First-principles data

| Compound | Space group | Case | Functional | Remark | Result |
|---|---|---|---|---|---|
| ThP2O7 (thorium pyrophosphate) | P212121 | - | r2SCAN meta-GGA | - | volume per atom 17.4 Å^3/atom |
| K7Ga9S16 | P1 | point defect V_Ga (q = 0), Ga-rich | r²SCAN+rVV10 | - | energy of formation 0.80 eV |
| Al4CO4 (aluminum tetraoxycarbide) | P21 | - | HSE06 hybrid DFT | - | calculated band gap 3.68 eV |
| V2W2O11 | Amm2 | - | r2SCAN meta-GGA | - | volume per atom 15.6 Å^3/atom |
| GaAlSi2C2N2 | Pm | - | r2SCAN meta-GGA | - | shallow-donor binding energy in the hydrogenic effective-mass approximation 56.9 meV; hydrogenic donor radius 12.4 Å; static dielectric constant for point-charge screening 10.2 |
| MnAlSi62 | R3m | - | r2SCAN meta-GGA | - | theoretical density 2.33 g cm⁻³; energy relative to competing phases 59 meV per atom; E_coh 4.58 eV per atom |
| FeCoSn4 | I422 | (110) surface | RPBE | - | DFT-RPBE COOH adsorption energy 0.13 eV; DFT-RPBE HCOO adsorption energy -0.73 eV; ΔE_COOH* − ΔE_HCOO* calculated with RPBE 0.85 eV |
| ZnHfN2 | P63mc | point defect He_i | r2SCAN meta-GGA | - | Eb of one added He atom -1.48 eV; relaxation volume of one He interstitial 3.0 Å^3; M_tot(host cell + one He atom) − M_tot(host cell) 0.00 μB |
| Li2CaO2 | P63/mmc | - | r2SCAN meta-GGA | - | formation enthalpy -2.40 eV per atom |
| ScTe (scandium monotelluride) | P4/nmm | - | DFT (PBEsol) | - | total magnetic moment per atom 0.00 μB/atom |
| NaTaPd5 | P4/mmm | - | r2SCAN meta-GGA | - | theoretical density 9.38 g cm⁻³; E_coh 4.41 eV per atom; DOS at the Fermi level 0.591 per eV per atom |
| (1 0 1) Ba5Ge3O surface | P4/ncc | - | r²SCAN+rVV10 | - | WF 1.98 eV |
| Ba5Ta4O15 | P-3m1 | ion: Cu, by: interstitial, directions: 1 | r²SCAN (on a learned potential's structures, which DFT didn't relax again where its forces were small, with any size correction from that potential's own relaxations) | - | interstitial Cu migration barrier along the lowest-energy path 1.70 eV |
| B2 IrAl | Pm-3m | - | r2SCAN meta-GGA | - | signed spin polarisation of the current (majority +, minority −) 0.00 %; minimum directional plasma frequency 4.38 eV; maximum directional plasma frequency ωp,max 4.38 eV; ρ0λ 23.9 10⁻¹⁶ Ω m²; resistivity–mean free path product along the most favorable axis 23.9 10⁻¹⁶ Ω m²; ρ0λ along the worst transport axis 23.9 10⁻¹⁶ Ω m² |
| CaZr8Mo4Sn3B20 | P-31m | - | r2SCAN meta-GGA | - | formation enthalpy -0.77 eV per atom |
| InSn2S6 | P-3m1 | - | r²SCAN+rVV10 | the magnetic order is undecided | highest magnetic moment on any atom 0.37 μB; saturation magnetisation μ_0M_s 0.06 T; abs((N_↑ − N_↓)/(N_↑ + N_↓)) at EF 98 %; magnetic energy difference ΔE = E_other − EFM (lowest-energy other order) 0.0 meV per magnetic atom |